Formula, Space group, experiment, Functional, Calculated band gap [eV]
PdCo4Sc, "F-43m, #216", -, r2SCAN, 0.00
InPb2SbO6, "R3, #146", -, DD-r2SCANH with spin-orbit coupling, 3.64
SrCo2O3, Cmcm, -, r2SCAN+U, 2.59
Ag2ZnI4, I-4, -, HSE06, 3.16
GdPaPt2, Pmmn, -, r2SCAN, 0.00
CrGeO4, "I4_1/a, #88", -, HSE06, 1.67
SiO2, P3121, SiO2 (phase not stated): band gap 8.6 eV (bulk), HSE06, 7.62
InBaS2Br, "C222_1, #20", -, HSE06, 3.13
LiScGe2O6, Pmc21, -, r2SCAN, 4.14
In5AgPo8, "P-42m, #111", -, HSE06, 0.30
Li7AsF4, "P4/mmm, #123", -, r2SCAN, 2.15
AlAuNiNb5, "Fmmm, #69", -, r2SCAN, 0.00
SnAlInCl6, "Pna2_1, #33", -, HSEsol, 4.50
orthorhombic BaCl2, Pnma, -, r2SCAN0, 7.38
trilithium hexahydroaluminate, "R-3, #148", -, HSE06, 4.70
NeSrTa2O6, "P4/mmm, #123", -, HSE06, 3.60
Pt2NiB2, "P6_3/mmc, #194", -, r2SCAN, 0.00
InCuCs2Br6, "P4/mmm, #123", -, HSEsol, 0.10
CsOsP2O8, "C2/m, #12", -, r2SCAN, 1.18
Cu3BiS3, "R3c, #161", "Cu3BiS3 (P212121): optical gap 1.4 eV (direct forbidden Tauc fit, optical absorption)", HSE06, 1.67
HgCuSbTeSe2, "Cmc2_1, #36", -, HSE06, 0.19
V4Sb2H, "I4/mmm, #139", -, r2SCAN, 0.00
Bi2ZnTiO6, Pm, -, HSE06, 3.12
BeK2Rb2As2, "R-3m, #166", -, DD-RSH-CAM with spin-orbit coupling, 2.33
Cs2PdI4, P4/mmm, -, DD-r2SCANH with spin-orbit coupling, 2.92
TiFe4MgO8, "C2/m, #12", -, r2SCAN+U, 0.77
CuFeB2O6, "R-3, #148", -, r2SCAN+U, 0.97
TlNaRb2Cl6, "Fm-3m, #225", -, HSE06, 3.24
IrFeO4, "P2_1/c, #14", -, r2SCAN+U, 0.00
Co2MnTiAs2, "Pmn2_1, #31", -, r2SCAN, 0.00
CsHg2AuI6, P1, -, r2SCAN+rVV10, 1.96
Mn2ZnRb2S4, "P4_2/nnm, #134", -, r2SCAN, 2.65